Computed values

Crystal	Space group	Case	Method	Remark	Result
carbon interstitial at the Σ5 (310)[001] symmetric tilt GB in NiAl (CsCl structure type)	-	area per solute atom of 0.78 nm²	r²SCAN	not checked against measurements; the host has moments that may be an artifact	Rice-Wang strengthening energy per solute atom (positive = strengthening, negative = embrittling), solute left at its as-cleaved site -0.07 eV; change in ideal work of separation per area, solute remaining where cleavage leaves it -0.01 J/m²; ΔE$_{FS}$, interstitial solute from bulk NiAl to the cleaved surface, solute not relocated after cleavage (negative if bound) -2.07 eV
a-Al$_{2}$O$_{3}$ (7.2 OH/nm²)	-	reaction Mo(CO)6 → Mo(CO)5* + CO at a full inhibitor layer of pyridine (bound by pyridine → pyridine*; 0.9 per nm²), 1.11 nm² surface unit cell	rev-vdW-DF2//r2SCAN+rVV10	not checked against measurements; one patch of a glass that a learned potential made; the slab has a lower form	ΔE‡ relative to the separated reactants 0.31 eV; activation energy E$_{a}$ referenced to the adsorbed state 1.01 eV; final-state energy with products adsorbed, relative to reactants at infinite separation -0.24 eV; ΔE$_{rxn}$ (separated reactants → separated products) 0.05 eV
α-cristobalite SiO$_{2}$(101) slab with single (Q3) silanols at a coverage of 4.9 nm⁻²	-	C atom (in C4H10AlO4; bonded to 3 H and C; one of 2 alike) of the adsorbed product of the step O-AlMe(OiPr)* + O3 → O-Al(OiPr)(CH2-OOOH)* (earlier: AlMe2(OiPr) monomer binds at O-H and loses Me as CH4), coverage 0.61 × 10¹⁴ cm⁻²	HSE06 ΔSCF on r2SCAN+rVV10 geometries	not checked against measurements; the product may have lower forms	ΔE$_{B}$(C 1s) vs. C bonded to 3 H and C in AlMe2(OiPr)(g) -0.32 eV
reaction Cu(hfac)* + H* → Cu* + Hhfac* on Cu(111)	-	Hhfac: hexafluoroacetylacetone (enol), hfac: hexafluoroacetylacetonate	r2SCAN+rVV10//rev-vdW-DF2	the same calculation in rev-vdW-DF2 missed its lab check; the saddle has no imaginary mode on a rigid slab; the saddle is only one stage's, and another may be higher; DFT didn't follow the whole path	activation energy relative to the separately adsorbed reactants 1.10 eV
Mn at the coincidence interface of Rh(111) with Ta-terminated WC-type TaN(0001)	-	one solute atom per 1.00 nm², matched at 16:13 surface cells, rotated by 13.9°, TaN strained by 1.5% and 1.5%	GGA-PBEsol	the same calculation in r2SCAN missed its lab check; an idealized interface, with no sites tried inside the TaN; the conductor would break within itself first	solute-induced change in the work of separation per solute atom in the Rice-Wang model, solute on the TaN side after fracture (negative = embrittling) 1.11 eV
molybdenum	Im$\bar{3}$m, cubic	Si substituting for Mo at the unstable stacking fault for 1/2[11$\bar{1}$] slip on (112)	RPBE on r2SCAN geometries	not checked against measurements	ΔE$_{seg}$ (site adjacent to the fault plane, nearest position, negative = segregation favored) -0.733 eV
amorphous HfO2 with 6.7 OH per nm²	-	hexanethiol adsorbed, 1.19 nm² cell	transition-state theory on optB88-vdW//r2SCAN+rVV10	not checked against measurements; one patch of a glass that a learned potential made	Arrhenius desorption activation energy of the intact molecule at 250 °C 1.26 eV; log10 of the first-order rate constant for molecular desorption in s⁻¹ at 150 °C 3.1; log10 of the first-order rate constant for molecular desorption in s⁻¹ at 250 °C 6.0; log10 of the first-order rate constant for molecular desorption in s⁻¹ at 350 °C 7.9; log10 of the first-order rate constant for molecular desorption in s⁻¹ at 450 °C 9.3
V_Rh on RhSi(001) (MnP prototype, Si termination)	-	without reconstruction, thermodynamically most stable termination	r2SCAN + transition-state theory with r2SCAN vibrations	this method missed its lab check on pure metals' adatoms; a lower path may exist; may depend on the cell's size; this ideal face wouldn't be stable in equilibrium	log₁₀(D$_{∥}$ / cm² s⁻¹) of the defect at 300 °C, parallel to [010] -10.6
gaseous Y(MeCp)	-	name: (methylcyclopentadienyl)yttrium	r2SCAN-D4//ωB97X-D3(BJ)	a ground state's spin is unsure	singlet–triplet electronic energy gap (E$_{T}$ − E$_{S}$) -0.20 eV
lone Cd atom on a substrate-free pristine 1H-MoSe$_{2}$ single layer	-	adsorbed state, 81-atom supercell of the sheet	r2SCAN+rVV10	-	highest occupied molecular orbital (HOMO) energy with respect to the vacuum on the atom's side of the sheet -5.45 eV; absolute LUMO level on the vacuum scale, atom side -4.03 eV
gas-phase reaction Ge(hmds)2 + H2O → Ge(hmds)(OH) + SiMe3(NHSiMe3)	-	hmds: bis(trimethylsilyl)amido	ωB97M(2)//PBE0-D3(BJ)	not checked against measurements	ΔH$_{rxn}$ at 298 K -46.6 kJ/mol
amorphous ternary oxide containing gallium and zinc in a mole ratio of 2 to 1	-	96 O atoms, undefected host, quenched structure no. 1	r2SCAN with semicore states	such values missed their lab check; a learned potential made the glass	mean absolute ¹⁷O NQCC (C_Q) over all O nuclei 4.77 MHz; mean absolute value of C_Q (e²qQ/h) for ¹⁷O at the 78 sites bound to 3 metal centres 5.15 MHz; mean absolute value of C_Q (e²qQ/h) for ¹⁷O at the 17 sites bound to 4 metal centres 3.04 MHz
bare Ru(0001)	-	reaction HfCp(NMe2)3 → C11H22HfN3* + H* (by C-H scission; HfCp(NMe2)3 = (cyclopentadienyl)tris(dimethylamido)hafnium) at a full inhibitor layer of isopropanol (bound by iPrOH → C3H7O* + ½ H2; 3.8 per nm²), less one molecule per cell,, 1.57 nm² cell	rev-vdW-DF2//r2SCAN+rVV10	not checked against measurements; the inhibitors move aside, over an unknown barrier	final-state energy with products adsorbed, relative to reactants at infinite separation -1.20 eV
SiMe3(NMe2) adsorbed on bare AlN(10-10)	-	coverage 1.08 per nm², reacted: split into SiC4H12N (on Al and N) and CH3 (on Al), 1 Si-C bond opened	RPBE-D3//r2SCAN+rVV10	not checked against measurements; other products may be lower	reactive adsorption energy relative to the gas-phase molecule (negative = exothermic) -3.50 eV
GaN(10$\bar{1}$0) surface carrying 2.0 adsorbed fluorine atoms per nm², with no adsorbates beforehand	-	surface unit cell of 0.99 nm²	r2SCAN+rVV10	-	highest occupied state of the slab's upper half relative to the vacuum level -7.09 eV; LUMO level of the upper half of the slab relative to vacuum -6.11 eV
clean (110) surface of tungsten	-	reaction imidazole → N2C3H3* + H* (by N-H scission), 1.13 nm² surface unit cell	optB88-vdW//r2SCAN+rVV10	r2SCAN+rVV10 missed its lab check on barriers	activation energy E$_{a}$ referenced to the adsorbed state 1.19 eV; ΔE‡ relative to the separated reactants -1.13 eV
cubic yttrium oxide	-	N$_{O}$–V$_{Y}$ pair, energetically preferred configuration in each charge state	r²SCAN	not checked against measurements	relaxation volume in charge state +1 with the Fermi level at the valence band maximum -0.3 Å3; ΔV$_{rel}$ (q = +1, E$_{F}$ = E$_{C}$) 4.1 Å3
ligand redistribution Al(C$_{2}$H$_{5}$)$_{3}$(g) + Si$_{2}$H$_{6}$(g) → AlH(C$_{2}$H$_{5}$)$_{2}$(g) + CH$_{3}$CH$_{2}$SiH$_{2}$SiH$_{3}$(g)	-	-	PW6B95-D3(BJ)//ωB97X-D3(BJ)	not checked against measurements	ΔH‡ (298 K, singlet path, vs. separated reactants) 65.7 kJ/mol
amorphous InGaZnO$_{4}$ quenched at 3 K/ps	-	In atom (bonded to 4 O at 2.01 to 2.12 Å), undefected host, quenched structure no. 2	LAK on r2SCAN geometries	such values missed their lab check, which had only other elements; a learned potential made the glass	¹¹⁵In NMR quadrupolar coupling parameter C_Q -293 MHz
gas-phase DEA channel La(SiH$_{3}$)$_{3}$ + e⁻ → La(SiH$_{3}$)$_{2}$⁻ (rearranged) + SiH$_{3}$	-	-	ωB97M-V//ωB97X-D3(BJ)	not checked against measurements	thermodynamic energy threshold E$_{thr}$ at 0 K 0.58 eV
amorphous ternary oxide containing gallium and zinc in a mole ratio of 1 to 5	-	O atom (bonded to 1 Ga and 3 Zn; 2.97 Å from the defect) at an O vacancy (charge 0; the missing O was bonded to 4 Zn; nearest metals Zn at 1.5 Å, Zn at 1.7 Å, Zn at 2.0 Å, Zn at 2.1 Å and Zn at 2.8 Å)	r²SCAN	not checked against measurements; a learned potential made the glass; with the core hole its sign may differ	initial-state O 1s core-level binding energy shift relative to the O average in the defect-free film 0.54 eV; O 1s binding energy shift without final-state effects, relative to the same atom in the absence of the defect 0.05 eV
vacancy-compensated Al-doped Pca2₁ HfO$_{2}$, Al on 6.25% of cation sites and vacancies on 1.56% of O sites	-	(111)-oriented film at 0% epitaxial strain, biaxial, one Hf$_{30}$Al$_{2}$O$_{63}$ special quasirandom structure, uniform switching through the Pbcm phase, oxygen ions passing through the cation planes	r2SCAN+rVV10	not checked against measurements	ΔE$_{sw}$ (switching barrier) 158.0 meV per formula unit; ΔE between final and initial polarization states, E$_{final}$ − E$_{initial}$, with dopants kept on their original sites 13.9 meV per formula unit; c-axis spontaneous polarization, half the polarization change on switching 72.4 μC/cm2; projection of the spontaneous electric polarisation onto the film normal 42.2 μC/cm2
reaction TiCpCl3* → TiCl3* + (Cp)* on Si-terminated C54-TiSi2(111)	-	-	r2SCAN+rVV10//rev-vdW-DF2	this method puts whole depositions too far uphill; the surface itself rearranges	ΔE$_{r}$ (each adsorbed species calculated separately) 0.23 eV
Al(C$_{2}$H$_{5}$)$_{3}$* + CuI* → Al(C$_{2}$H$_{5}$)$_{3}$I* + Cu* step on the (001) surface of θ-CuAl$_{2}$ with Al termination	-	-	optB88-vdW//rev-vdW-DF2	the same calculation in rev-vdW-DF2 missed its lab check; the surface itself rearranges; further bonds break past the saddle	activation energy relative to the separately adsorbed reactants 0.48 eV
removal of one hydrogen atom from an isolated MnH(CO)3 molecule to leave Mn(CO)3	-	-	ωB97M-V//ωB97X-D3(BJ)	not checked against measurements; a ground state's spin is unsure	bond dissociation energy at 0 K 2.59 eV
protolytic elimination of CH$_{4}$ from SiH(CH$_{3}$)$_{3}$ + HCOOH to form SiH(CH$_{3}$)$_{2}$(OCHO) in the gas phase	-	-	ωB97X-D3(BJ)	-	length of the reacting Si–C bond in the first reactant 1.87 angstrom; Mayer bond order of the first reactant's reacting silicon–carbon bond 1.11; Si partial charge in the first reactant (Hirshfeld scheme) 0.36 e; second reactant's reacting H–O bond length 0.97 angstrom; Mayer bond order of the reacting H-O bond in the second reactant 0.95
a Ga dangling bond (backed by two As and one O) near the interface of Al2O3 on Ga-terminated GaAs(001)	-	0.8 Å into the GaAs from interface 1, the upper cation-terminated (001) face of GaAs against Al2O3, total charge 0, reaction: Ga• + HF → Ga-F + H	LC-ωPBE	one path at one site in one model; the released atom ends up bonded, not free; an end point may not be fully relaxed; not checked against measurements	initial-state energy relative to the isolated neutral dangling bond and gas-phase HF 0.04 eV; E$_{TS}$ − E(DB⁰) − E(HF, gas) 0.15 eV; E$_{FS}$ − E(DB⁰) − E(HF, gas) -1.15 eV; ΔE$_{rxn}$ (separated reactants → separated products) -0.04 eV
gas-phase reaction Si(CH3)3(N(C(CH3)(NCH3))(CH3)) → Si(CH2)(CH3)(N(C(CH3)(NCH3))(CH3)) + CH4	-	-	ωB97M(2)//PBE0-D3(BJ)	the same calculation in ωB97M-V missed its lab check on main-group barriers	Eyring activation enthalpy at 298 K (single step) 329.9 kJ/mol
zinc-blende Si$_{0.5}$Ge$_{0.5}$	-	B$_{i}$, an ordered alloy, charge +1, C3v symmetry, local vibrational mode: the highest of 3 found about its light atoms	r²SCAN	the structure may be metastable in r2SCAN; further local modes may be missing	change in harmonic wavenumber when the defect's boron-11 atom is replaced by boron-10 29.5 1/cm; isotopic shift Δν in the harmonic approximation (³⁰Si relative to ²⁸Si at a site 2.02 Å from the B of the defect) -2.6 1/cm
short-circuited TiB$_{2}$(0001)/HfO$_{2}$(001)/TiB$_{2}$(0001) capacitor with a polar Pca2_1 film and B-terminated electrodes	-	8 cation monolayers, single-domain state, abrupt contacts to AlB$_{2}$-type TiB$_{2}$ strained onto the film, P defined relative to centrosymmetric cubic fluorite	r2SCAN+rVV10	not checked against measurements	zero-field out-of-plane polarisation of the structure at the film centre, referenced to the cubic fluorite phase 63.4 μC/cm2; electric flux density at the center of the film 64.7 μC/cm2; out-of-plane strain ε$_{zz}$ in the middle of the film (vs. bulk at the same in-plane lattice constants) -0.6 %; bulk value of the average out-of-plane cation–anion polar shift 0.29 angstrom
amorphous In-Zn oxide (In:Zn = 1:3)	-	O atom (neighbours Zn at 1.95 Å (which has 4 O), Zn at 2.07 Å (4 O), Zn at 2.08 Å (4 O), In at 2.11 Å (5 O); 2.44 Å from the defect) at an O vacancy (charge 0; the missing O was bonded to 3 In and 1 Zn; nearest metals In at 2.0 Å, In at 2.0 Å, In at 2.7 Å, Zn at 2.7 Å and Zn at 2.9 Å), 1 eV broadening, energy scale calibrated to ZnO's measured peak	LAK with a full core hole on r2SCAN geometries	such values missed their lab check; a learned potential made the glass; it may ionize in a larger cell	oxygen K-edge XAS onset (0.25 Mb cross-section threshold) 531.97 eV; O K-edge XAS centroid (528–548 eV) 538.18 eV; E$_{peak}$ (O K-edge XAS, peak 1 of 2) 534.0 eV; energy of the 2nd of 2 peaks in the O K-edge XANES 546.4 eV
an adatom of Mo on free-standing monolayer 2H-MoSe2	-	-	r2SCAN+rVV10	the same atoms are lower as another defect; not checked against measurements	binding energy of the free neutral atom to the sheet (positive if bound) 0.97 eV